Calculated properties

Formula	Symmetry	System	Method	Shortest Si···Si pair distance d_min [Å]
In12Ga3Si2N13	C2	far pair	r2SCAN meta-GGA	5.192